{"compound": "Sc₂S₃", "space_group": "Pnma", "method": "DFT-r2SCAN", "density [g/cm³]": 3.36, "decomposition energy ΔE_d (compound minus competing phases) [meV atom⁻¹]": 114, "crystal binding energy relative to isolated atoms [eV per atom]": 5.47, "measured": "Sc2S3 (Fddd): density 2.91 g/cm³, cohesive energy 5.71 eV per atom (heats of formation)"}
{"compound": "In₂TiO₅", "space_group": "Pnma", "method": "r2SCAN+rVV10", "density [g/cm³]": 6.08, "decomposition energy ΔE_d (compound minus competing phases) [meV atom⁻¹]": 90, "crystal binding energy relative to isolated atoms [eV per atom]": 5.43, "measured": "density 6280 kg/m³"}
{"compound": "Sc₂SbSe", "space_group": "P6₃/mmc", "method": "DFT-r2SCAN", "density [g/cm³]": 5.27, "decomposition energy ΔE_d (compound minus competing phases) [meV atom⁻¹]": 17, "crystal binding energy relative to isolated atoms [eV per atom]": 4.76, "Fermi-level density of states [per eV per atom]": 0.64}
{"compound": "LiRh6In5", "space_group": "Immm", "method": "DFT-r2SCAN", "density [g/cm³]": 10.39, "decomposition energy ΔE_d (compound minus competing phases) [meV atom⁻¹]": -6, "crystal binding energy relative to isolated atoms [eV per atom]": 4.35, "Fermi-level density of states [per eV per atom]": 0.25}
{"compound": "Ba₃Mo₂O₈", "space_group": "C2", "method": "r2SCAN+U", "density [g/cm³]": 5.53, "decomposition energy ΔE_d (compound minus competing phases) [meV atom⁻¹]": 73}
{"compound": "ScHf₃Co₂", "space_group": "Fd3̄m", "method": "BEEF-vdW", "density [g/cm³]": 10.65, "decomposition energy ΔE_d (compound minus competing phases) [meV atom⁻¹]": 48, "Fermi-level density of states [per eV per atom]": 0.96}
{"compound": "Zn₂NiFe₃O₈", "space_group": "C2/m", "method": "r2SCAN+U", "density [g/cm³]": 5.45, "decomposition energy ΔE_d (compound minus competing phases) [meV atom⁻¹]": 18}
{"compound": "BiCoGeO₅", "space_group": "Pbam", "method": "r2SCAN+U", "density [g/cm³]": 7.81, "decomposition energy ΔE_d (compound minus competing phases) [meV atom⁻¹]": 35}
{"compound": "KNaBiS₂", "space_group": "P1̄", "method": "r2SCAN+rVV10", "density [g/cm³]": 3.84, "decomposition energy ΔE_d (compound minus competing phases) [meV atom⁻¹]": 103, "crystal binding energy relative to isolated atoms [eV per atom]": 3.08}
{"compound": "MoTeO₆", "space_group": "Pc", "method": "DFT-r2SCAN", "density [g/cm³]": 5.40, "decomposition energy ΔE_d (compound minus competing phases) [meV atom⁻¹]": 20, "crystal binding energy relative to isolated atoms [eV per atom]": 4.60}
{"compound": "LiSrCaMg₂ScN₄", "space_group": "P2₁/m", "method": "DFT-r2SCAN", "density [g/cm³]": 3.47, "decomposition energy ΔE_d (compound minus competing phases) [meV atom⁻¹]": 203, "crystal binding energy relative to isolated atoms [eV per atom]": 4.11}
{"compound": "PdIn₂", "space_group": "Pm3̄m", "method": "DFT-r2SCAN", "density [g/cm³]": 8.71, "decomposition energy ΔE_d (compound minus competing phases) [meV atom⁻¹]": 58, "crystal binding energy relative to isolated atoms [eV per atom]": 3.40, "Fermi-level density of states [per eV per atom]": 0.42}
{"compound": "SrLa₂Cu₂O₇", "space_group": "I4mm", "method": "DFT-r2SCAN", "density [g/cm³]": 6.77, "decomposition energy ΔE_d (compound minus competing phases) [meV atom⁻¹]": 5, "crystal binding energy relative to isolated atoms [eV per atom]": 5.51}
{"compound": "Zn₂Be₃Te₅", "space_group": "C2", "method": "DFT-r2SCAN", "density [g/cm³]": 5.32, "decomposition energy ΔE_d (compound minus competing phases) [meV atom⁻¹]": 9, "crystal binding energy relative to isolated atoms [eV per atom]": 3.07}
{"compound": "Ba₂CdTe₃", "space_group": "Pnma", "method": "r2SCAN+rVV10", "density [g/cm³]": 5.70, "decomposition energy ΔE_d (compound minus competing phases) [meV atom⁻¹]": -7, "crystal binding energy relative to isolated atoms [eV per atom]": 3.80}
{"compound": "PtAlSi", "space_group": "P4₂/mmc", "method": "DFT-r2SCAN", "density [g/cm³]": 8.53, "decomposition energy ΔE_d (compound minus competing phases) [meV atom⁻¹]": -31, "crystal binding energy relative to isolated atoms [eV per atom]": 5.44, "Fermi-level density of states [per eV per atom]": 0.27}
{"compound": "ZrNbGa₄", "space_group": "Cmcm", "method": "DFT-r2SCAN", "density [g/cm³]": 7.61, "decomposition energy ΔE_d (compound minus competing phases) [meV atom⁻¹]": 30, "crystal binding energy relative to isolated atoms [eV per atom]": 4.39, "Fermi-level density of states [per eV per atom]": 0.27}
{"compound": "ThTe₄", "space_group": "P4/mcc", "method": "r2SCAN+rVV10", "density [g/cm³]": 6.53, "decomposition energy ΔE_d (compound minus competing phases) [meV atom⁻¹]": 98, "crystal binding energy relative to isolated atoms [eV per atom]": 4.09}
{"compound": "PbZnTeO₆", "space_group": "P321", "method": "DFT-r2SCAN", "density [g/cm³]": 7.62, "decomposition energy ΔE_d (compound minus competing phases) [meV atom⁻¹]": -14, "crystal binding energy relative to isolated atoms [eV per atom]": 3.83}
{"compound": "Si2P2H7", "space_group": "P-1", "method": "DFT-r2SCAN", "density [g/cm³]": 1.23, "decomposition energy ΔE_d (compound minus competing phases) [meV atom⁻¹]": 61, "crystal binding energy relative to isolated atoms [eV per atom]": 2.96}
{"compound": "TiO₂(B)", "space_group": "C2/m", "method": "DFT-r2SCAN", "density [g/cm³]": 3.72, "decomposition energy ΔE_d (compound minus competing phases) [meV atom⁻¹]": -149, "crystal binding energy relative to isolated atoms [eV per atom]": 6.78, "measured": "density 3.73 g/cm³ (TiO2(B), monoclinic); TiO2 (tetragonal): cohesive energy 1905 kJ/mol, or 6.581 eV per atom (atomization energy at 0 K)"}
{"compound": "Ho₂Rh₁₂As₇", "space_group": "P3̄", "method": "DFT-r2SCAN", "density [g/cm³]": 10.55, "decomposition energy ΔE_d (compound minus competing phases) [meV atom⁻¹]": 9, "Fermi-level density of states [per eV per atom]": 0.66}
{"compound": "ReMn₇Co₁₆Si₈", "space_group": "Fm3̄m", "method": "DFT-r2SCAN", "density [g/cm³]": 8.16, "decomposition energy ΔE_d (compound minus competing phases) [meV atom⁻¹]": 19, "crystal binding energy relative to isolated atoms [eV per atom]": 4.89, "Fermi-level density of states [per eV per atom]": 0.33}
{"compound": "Ba₃Bi₂O₈", "space_group": "R3̄m", "method": "DFT-PBEsol", "density [g/cm³]": 6.73, "decomposition energy ΔE_d (compound minus competing phases) [meV atom⁻¹]": 124}
{"compound": "TaPt", "space_group": "Pmma", "method": "DFT-r2SCAN", "density [g/cm³]": 19.24, "decomposition energy ΔE_d (compound minus competing phases) [meV atom⁻¹]": 22, "crystal binding energy relative to isolated atoms [eV per atom]": 7.49, "Fermi-level density of states [per eV per atom]": 0.46}
{"compound": "VO2", "space_group": "P4/nmm", "method": "DFT-r2SCAN", "density [g/cm³]": 4.42, "crystal binding energy relative to isolated atoms [eV per atom]": 5.95, "measured": "VO2 (monoclinic, P21/c): cohesive energy 5.9241 eV per atom (0 K); VO2 (monoclinic, P21/c): density 4.65 g/cm³ (X-ray density)"}
{"compound": "Zr21Si6C6N22", "space_group": "P-3m1", "method": "DFT-r2SCAN", "density [g/cm³]": 6.36, "decomposition energy ΔE_d (compound minus competing phases) [meV atom⁻¹]": 40, "crystal binding energy relative to isolated atoms [eV per atom]": 6.99, "Fermi-level density of states [per eV per atom]": 0.08}
{"compound": "HoCoC2", "space_group": "Amm2", "method": "DFT-r2SCAN", "density [g/cm³]": 8.80, "decomposition energy ΔE_d (compound minus competing phases) [meV atom⁻¹]": -65, "Fermi-level density of states [per eV per atom]": 0.35}
{"compound": "Ba4Au2WO6", "space_group": "P-3m1", "method": "DFT-r2SCAN", "density [g/cm³]": 6.51, "decomposition energy ΔE_d (compound minus competing phases) [meV atom⁻¹]": 126, "crystal binding energy relative to isolated atoms [eV per atom]": 5.40}
{"compound": "Zn₁₉Hf₂₀N₄₀", "space_group": "Cm", "method": "DFT-r2SCAN", "density [g/cm³]": 9.18, "decomposition energy ΔE_d (compound minus competing phases) [meV atom⁻¹]": 78, "crystal binding energy relative to isolated atoms [eV per atom]": 5.50}
{"compound": "YbCo₇F₁₆", "space_group": "C2", "method": "r2SCAN+U", "density [g/cm³]": 5.49, "decomposition energy ΔE_d (compound minus competing phases) [meV atom⁻¹]": 76, "Fermi-level density of states [per eV per atom]": 0.46}
{"compound": "NdSmO2Br2", "space_group": "Pmma", "method": "r2SCANh", "density [g/cm³]": 6.15}